MoO$_2$I$_2$ adsorbed on the (110) facet of tetragonal-phase MoSi$_2$ terminated by molybdenum and silicon / r2SCAN+rVV10//rev-vdW-DF2 (remark: the same calculation in rev-vdW-DF2 missed its lab check) / adsorption energy (negative values indicate binding) -4.61 eV / formation energy (reference phases: Mo(s), HI(g), H$_2$O(g), H$_2$(g)) -5.02 eV
β-Si$_3$N$_4$(0001) surface terminated with 6.0 OH and 6.0 NH per nm², band of the Si-O stretch of O bonded to Hf and Si (one mode per cell) at the reacting site after the step O-H* + Hf(NMe2)4 → O-Hf(NMe2)3* + HNMe2, computational cell 1.5 nm² in area / r2SCAN+rVV10 (remark: such values missed their lab check in r2SCAN+rVV10; the product may have lower forms) / band position (harmonic approximation) 1008 cm-1 / harmonic band position after H → D exchange 999 cm-1
RuSi [Pm-3m], Ir migration by the vacancy mechanism, on Si's site, paired with a vacancy of Si / DFT (r2SCAN) (remark: this method missed its lab check; an upper bound) / activation energy of diffusion at a fixed vacancy concentration 1.90 eV
amorphous Ga-Zn-O with Ga:Zn = 5:1, Ga atom (neighbours O at 1.82, 1.83, 1.84 and 1.93 Å; nearest metal Ga at 3.05 Å; 2.35 Å from the defect) at an O vacancy (charge +2; the missing O was bonded to 2 Ga and 1 Zn; nearest metals Ga at 1.6 Å, Ga at 2.4 Å, Zn at 2.8 Å, Ga at 3.4 Å and Ga at 3.6 Å) / r2SCAN ΔSCF (remark: not checked against measurements; a learned potential made the glass; without the cell's charged background, about 0.2 eV higher per unit of positive charge) / gallium 2p core-level binding energy minus its mean value in the film without defects 0.24 eV
N adsorbed on the clean a-HfO$_2$ surface, areal density of adsorbates: 0.84 nm⁻² / RPBE-D3//r2SCAN+rVV10 (remark: not checked against measurements; one small patch, and a learned potential made the glass; a bond of the surface opens) / E$_{ads}$ (negative for stable adsorption) -2.02 eV / adsorption energy E$_{ads}$, with ½ E(N$_2$) as the adsorbate reference 3.04 eV
dissociation step Ni(PF$_3$)$_4$(ad) → Ni(PF$_3$)$_3$(ad) + PF$_3$(ad) on Ni/Si-terminated NiSi(111) precovered with 2.6 × 10¹⁴ Si atoms/cm², slab area 1.54 × 10⁻¹⁴ cm² per cell / rev-vdW-DF2 / Ni-P separation at the saddle point for the dissociating bond 2.78 Å / rigid-slab imaginary frequency at the first-order saddle point, given as a positive number 93 cm-1 / net atomic Bader charges summed over the adsorbate in the transition state -0.15 e / zero-point energy correction to the forward activation energy -0.05 eV
(Ba, Nb) co-doped monoclinic HfO$_2$ (P21/c) with 6.25% Ba and 12.5% Nb on the cation sites, 0 GPa, Hf$_{26}$Nb$_4$Ba$_2$O$_{64}$ quasirandom supercell, single configuration / r2SCAN+rVV10 (remark: not checked against measurements) / shortest edge length of the pseudo-cubic unit cell 5.150 Å / intermediate pseudocubic lattice parameter 5.196 Å / longest pseudocubic lattice parameter 5.294 Å
the transition state of the gas-phase ligand exchange SiH3Br + AlH3 → SiH4 + AlH2Br, singlet path / ωB97X-D3(BJ) / modulus of the imaginary frequency ω‡ 243 cm-1 / Si–Al distance for the extra bond between the two reactants 2.96 Å / Mayer bond index of the additional Si–Al bond joining the two reactants 0.19 / Hirshfeld group charge Q of the atoms originating from the first reactant 0.06 e
interfacial Si dangling bond with two Si and one Ge neighbours at HfO$_2$/SiO$_2$ on Si$_{0.5}$Ge$_{0.5}$(001) coherently strained to Si, 0.6 Å into the Si0.5Ge0.5 from interface 4, the lower (001) face of Si0.5Ge0.5 against SiO2, total charge +1, reaction: Si-H + H on an anion → bare Si + H2 / r2SCAN + harmonic transition-state theory (remark: one path at one site in one model; only H's modes are counted; no tunnelling; the same calculation in HSE06 missed its lab check) / hydrogen-to-deuterium isotope effect on the backward reaction rate at 125 °C 1.9 / hydrogen-to-deuterium isotope effect on the backward reaction rate at 400 °C 1.9
wurtzite gallium nitride, vacancy–Al complex (Vac$_{Ga}$–Al$_{Ga}$), spin state with total moment 3 μB for defect charge 0 and 2 μB for defect charge -1 / DFT (r2SCAN) (remark: the spin is unsure; such values missed their lab check) / energy released on relaxing charge state 0 from the equilibrium geometry of charge state -1 to its own 0.38 eV / Huang–Rhys factor in charge state 0, starting from the geometry of charge state -1 9.0 / ħΩ (charge 0, 0/-1 configuration coordinate) 32 meV / energy released on relaxing charge state -1 from the equilibrium geometry of charge state 0 to its own 0.37 eV / Huang–Rhys factor in charge state -1, starting from the geometry of charge state 0 7.8 / ħΩ (charge -1, 0/-1 configuration coordinate) 36 meV
x = 1.75 composition of a-SiOₓ modeled by Si$_{40}$O$_{70}$, reaction Si-Si + NH3 → Si-NH2 + H-Si of one molecule with one Si-Si bond, cleaving one typical 2.32 Å bond, attacked Si center with 3 O and 1 Si ligands, leaving Si with 2 O and 2 Si, angles to the bond at the leaving atom 106°, 106° and 117° / PBE0-D3(BJ) on r2SCAN+rVV10 geometries (remark: the glass is a bond-switching model) / computed Γ-point band gap of the cell before the molecule is introduced 6.75 eV / computed Γ–Γ gap of the periodic cell at the reactant-complex geometry 6.76 eV / computed HOMO–LUMO gap of the product cell at Γ 7.11 eV
otherwise hydrogen-terminated Si(110) surface, reaction Ge2H5* + H* → GeH2* + GeH4(g) (elimination from an adsorbed fragment; the group's GeH3 leaves with the other site's H, and its Ge atom bonds to that site) at two bonded surface atoms (Ge-Ge2H5 and Ge-H), simulation box cross-sectional area: 1.25 nm2 / r2SCAN+rVV10 (remark: the saddle may be that of another motion) / ΔZPE of the activation barrier -0.07 eV